DFT results

r²SCAN gives Tl7Pb5 [Pmm2] a volume per atom of 30.7 A^3/atom.
Boltzmann equation in r²SCAN gives HgBeTe2 [I-42d] a fractional contribution of intermode tunnelling to κ_ph at T = 300 K from the phonon Boltzmann equation in r2SCAN of 5.29 %, a ratio of maximum to minimum directional lattice thermal conductivity at 300 K from the Boltzmann transport equation with the r2SCAN functional of 1.11, a smallest eigenvalue of the κ_L tensor at 300 K (r2SCAN-BTE) of 1.53 W m⁻¹ K⁻¹, a mean relative phonon linewidth at 300 K (BTE, r2SCAN) of 2.48 % and a κ_l,avg (300 K, phonon BTE, r2SCAN) of 1.64 W m⁻¹ K⁻¹.
r²SCAN gives a (112)-oriented surface of BaAg2Sn2 [I4/mmm] a work function of 3.89 eV.
r²SCAN+rVV10 gives Zr2GeTe [P6_3/mmc] a heat of formation of -1.04 eV/atom.
derived from AMSET without the carriers' screening of phonons (r²SCAN's bands fitted to HSE06's, with spin-orbit coupling), and from the phonons' Boltzmann equation (r²SCAN+rVV10) gives Ca3SnSe4 [R-3m] (temperature: 300) a figure of merit zT at 600 K and optimal hole doping, with κ_l scaled from its 300 K value of 0.1.
HSEsol predicts that Hg5Te4S [R3m] has a computed energy gap of 0.00 eV.
perturbation theory (r²SCAN) predicts that Li2HgSiSe4 [I-42m] has a high-frequency dielectric constant ε_∞ used in the AMSET calculation of 6.1.
r²SCAN+rVV10 gives the (114) surface of Ni5Cu2Sb [I4/mmm] (no spin) a work function of 4.90 eV.
r²SCAN predicts that RuPt3 [P4/mmm] has a r.m.s. velocity on the Fermi surface of 4.87 10⁵ m/s, a ħω_p,a of 7.42 eV, an unscreened plasma frequency along b of 7.42 eV and a c-axis plasma frequency of 5.89 eV.
r²SCAN gives Tb6As5 [C2/m] a phonon-limited electrical resistivity at 300 K in the lowest-resistivity direction of 25.01 micro-ohm cm.
r²SCAN+rVV10 gives B4C (tetraboron carbide) [Cm] a volume per atom of 7.2 A^3/atom.
Boltzmann equation in r²SCAN gives ZnBe3Se4 [P-43m] a ratio of maximum to minimum directional lattice thermal conductivity at 300 K from the Boltzmann transport equation with the r2SCAN functional of 1.00, a smallest eigenvalue of the κ_L tensor at 300 K (r2SCAN-BTE) of 28.82 W m⁻¹ K⁻¹, a r2SCAN average phonon linewidth-to-frequency ratio at 300 K of 0.5 % and a κ_l,avg (300 K, phonon BTE, r2SCAN) of 28.82 W m⁻¹ K⁻¹.